Calculated properties

According to DFT-r2SCAN, MgMnRhSn (No. 119) has a formation enthalpy of -0.36 eV/atom. At the DFT-r2SCAN level, Rh2B (No. 58) shows a crystallographic density Dx of 10.05 g/cm3, an E_hull (compound itself excluded from the hull) of 15 meV/atom, a cohesive energy of the solid of 5.99 eV/atom and a DOS(EF) of 0.74 per eV per atom. At the DFT-HSE06 level, Ca2HgAs2 (No. 36) shows a total magnetic moment per atom of 0.00 μ_B/atom. At the DFT-r2SCAN level, Sc4Ir7As6 (No. 229) shows a crystallographic density Dx of 12.00 g/cm3, an E_hull (compound itself excluded from the hull) of 40 meV/atom, a cohesive energy of the solid of 5.74 eV/atom and a DOS(EF) of 0.33 per eV per atom. At the a fit to the RPA's screening (on r2SCAN's bands) level, Rb2SbBrCl4 (No. 8) shows a screening wavenumber of 1.21 Å⁻¹. At the r2SCAN with spin-orbit coupling level, LiBaTaSe4 (No. 82) shows a valence-band-edge spin splitting calculated with r²SCAN of 6 meV, a Rashba spin-orbit coupling strength at the top of the valence band in r2SCAN of 0.17 eV Å, a single-axis spin fraction at the valence band edge in r²SCAN of 50 %, an overall proportion of VBM spin polarization along one axis from r2SCAN of 50 % and a r²SCAN spin-splitting energy ΔE at the CBM of 15 meV. According to DFT-r2SCAN, LuHf4N5 (No. 166) has an atomic volume of 11.8 A^3/atom. According to DFT-HSE06, AgFeF5 (No. 2) has a calculated VBM–CBM gap of 2.30 eV.